Task: estimate the RPBE at r2SCAN's lattice result for the complex formed by Ga-site Be and a vacancy on the As sublattice in CuAu-type In0.5Ga0.5As (In and Ga in alternate (001) planes (the real alloy is mostly random), charge +2, Cs symmetry, local vibrational mode: the 2nd highest of 3).
Answer: harmonic vibrational frequency (64-site supercell, single k-point) 552 cm⁻¹

Task: estimate the G0W0@ωB97X-D3(BJ)//ωB97X-D3(BJ) result for gaseous PH(CF3) (name: hydrido(trifluoromethyl)phosphorus) (remark: not checked against measurements).
Answer: binding energy of occupied level 13, counted from the highest, with levels of like energy grouped 23.9 eV, binding energy of occupied level 14, counted from the highest, with levels of like energy grouped 24.0 eV, binding energy of occupied level 15, counted from the highest, with levels of like energy grouped 38.2 eV and binding energy of occupied level 16, counted from the highest, with levels of like energy grouped 40.9 eV

Q: What does r2SCAN+rVV10 give for the band of the Hf-F stretch of F bonded to two Hf (mixed with the antisymmetric Hf-F stretch of F bonded to three Hf; the higher in wavenumber of 2 such; 9 modes per cell) on fluorinated monoclinic HfO2(-111), with 18.3 F per nm² (1.3 nm² per periodic cell)?
A: The bond length averaged over the stretching bonds is 2.016 Å, the Cartesian interatomic force constant along the bond is 12.4 eV/Å² and the proportion of the band due to the named motion is 70 %.

Task: estimate the r2SCAN ΔSCF on r2SCAN+rVV10 geometries result for a C atom (bonded to 3 H and N; C-N 1.44 Å) of intact adsorbed SiH(NMe2)3 on bare C54-TiSi2(001) (coverage 0.64 per nm²) (remark: not checked against measurements; the thin slab distorts; the surface is metastable, as it has a lower form).
Answer: work-function-corrected C 1s BE shift (adsorbate-free surface Φ added) relative to C coordinated to 3 H and one N in tris(dimethylamino)silane (TDMAS) vapor -1.00 eV, initial-state part of the C 1s shift (relative to C bonded to 3 H and N in gaseous SiH(NMe2)3, after adding the adsorbate-free surface's work function) 1.31 eV and final-state (screening) part of the C 1s shift (relative to C bonded to 3 H and N in gaseous SiH(NMe2)3, after adding the adsorbate-free surface's work function) -2.31 eV

Q: What does HSE06 on r2SCAN geometries give for an O atom (bonded to 1 In, 1 Ga and 1 Zn; 2.88 Å from the defect) at an O vacancy holding two H (charge +2; as one H on metal and a hydroxyl; the missing O was bonded to 1 In and 2 Ga; nearest metals Ga at 1.9 Å, In at 2.1 Å, Ga at 2.5 Å, In at 3.1 Å and Ga at 3.5 Å) in non-crystalline In–Ga–Zn oxide with [In]:[Ga]:[Zn] = 2:3:1 (remark: such values missed their lab check; a learned potential made the glass)?
A: The nuclear quadrupole coupling constant C_Q of ¹⁷O is 4.57 MHz.

Q: What does HSE06 at r2SCAN's lattice give for O-site N in hexagonal La2O3 [P-3m1] (charge state -1, on a 4-coordinated O site, C_3v site symmetry)?
A: The ⟨d(N–La)⟩ over 4 La neighbors of the defect N is 2.336 Å.

Q: What does RPBE on r2SCAN+rVV10 geometries give for a shorted capacitor of polar (Pca21) Hf0.5Zr0.5O2 (001) between Mo(110) electrodes (8 cation planes thick, ordered alloy, bcc Mo strained to fit the film, single domain, polarization counted from cubic fluorite, with Sn in place of all the outermost cations at its top interface, polarized toward the top interface) (remark: not checked against measurements; an interface reacted)?
A: The out-of-plane electric field in the film (negative when opposite to the polarization) is 0.8 MV/cm.

Task: estimate the r²SCAN result for an O atom (bonded to 3 In and 1 Zn; 3.87 Å from the defect) at interstitial H (charge -1; as a hydroxyl; nearest metals Zn at 2.6 Å, In at 2.6 Å, In at 2.9 Å, In at 2.9 Å and In at 3.0 Å) in non-crystalline In–Ga–Zn oxide with [In]:[Ga]:[Zn] = 2:1:2 (remark: not checked against measurements; a learned potential made the glass; it may ionize in a larger cell; metals trap two of the electrons, and in HSE06 such forms are almost never as stable as charge +1; without the cell's charged background, about 0.2 eV higher per unit of positive charge; with the core hole its sign may differ).
Answer: initial-state O 1s core-level binding energy shift relative to the O average in the defect-free film -0.24 eV and change in the atom's initial-state O 1s binding energy on introducing the defect -0.16 eV

Task: estimate the r²SCAN result for S at the fcc Au Σ5 (210)[001] symmetric tilt GB (most energetically favourable site, 1 impurity atom per 0.76 nm²).
Answer: closest S-Au separation at the solute atom 2.40 Å, QTAIM charge of the S solute -0.33 e and sulfur solute atomic volume from Voronoi analysis 18.5 Å^3

Task: estimate the r2SCAN ΔSCF on r2SCAN+rVV10 geometries result for a C atom (in C2CoNO3; bonded to O and Co) of reacted Co(CO)3(NO) (split into C2CoNO3 (on Ir) and CO (on Ir)) on pristine iridium (111) substrate (adsorbed at a surface density of 0.98 × 10¹⁴ per cm²) (remark: its lab check passed, but had no case like this; other products may be lower).
Answer: C 1s binding energy (referenced to the Fermi level, calibrated to one measured line) 285.59 eV

Q: What does DD-PBE0 on HSE06 geometries give for the complex formed by O-site S and a vacancy on the O sublattice in alpha-quartz SiO2 [P3221] (charge +1, spin 1/2, about C1 symmetry, nucleus: Si with 3 O at 1.61 to 1.62 Å and 1 S at 2.10 Å, 3.45 Å from the atom with the most spin) (remark: this charge is never the stable one)?
A: The integrated spin magnetization in the atom's Voronoi volume is 0.017 electrons.

Q: What does PBEsol give for cubic AlNi3 [Pm-3m] (L1₂, (111) plane, [-1-12] shear direction, other stresses zero) (remark: past the first instability in PBEsol)?
A: The strain perpendicular to the slip plane at a shear strain of 17.5% is 2.1 %, the strain perpendicular to the slip plane at a shear strain of 21% is 3.2 %, the strain perpendicular to the slip plane at a shear strain of 24.5% is 4.4 %, the strain perpendicular to the slip plane at a shear strain of 28% is 5.8 %, the strain perpendicular to the slip plane at a shear strain of 31.5% is 7.3 % and the strain perpendicular to the slip plane at a shear strain of 35% is 8.7 %.

Task: estimate the transition-state theory on r2SCAN+rVV10 result for an isolated W adatom on Pt(111) covered with 0.25 ML of C (remark: not checked against measurements; the program warned about an electronic state; the added element's arrangement is assumed).
Answer: per-path rate constant for hopping in the lowest-barrier direction at 25 °C 1.5e-10 s⁻¹, per-path rate constant for hopping in the lowest-barrier direction at 100 °C 5.3e-06 s⁻¹, per-path rate constant for hopping in the lowest-barrier direction at 250 °C 0.81 s⁻¹ and per-path rate constant for hopping in the lowest-barrier direction at 400 °C 600 s⁻¹

Task: estimate the rev-vdW-DF2 result for inward diffusion of P at the Si-terminated NbSi2(10-12) surface (1.0 P atoms/nm², from its most stable site on the surface to that up to 2.15 Å deep) (remark: not checked against measurements; the saddle leads to a state with a displaced host atom).
Answer: overall ΔE‡ (no ZPE correction) 3.56 eV, ΔZPE‡ 0 eV and pre-exponential factor at 300 °C 3.4e+12 s⁻¹

Task: estimate the r²SCAN result for a (32-51) twin in hexagonal close-packed zirconium (remark: not checked against measurements).
Answer: perfect-crystal cleavage energy for the planes of the boundary 3.57 J/m^2

Q: What does r2SCAN+rVV10 give for AsH3 adsorbed on bare Ni(111) (coverage 1.20 per nm², intact) (remark: at best metastable, as a reacted form is lower in r2SCAN+rVV10)?
A: The total Bader charge summed over the adsorbate atoms, net of nuclear charge is 0.17 e, the change in work function on adsorption (ΔΦ) is -0.78 eV and the modulus of the adsorbate's Hirshfeld-projected spin magnetic moment is 0.00 μB.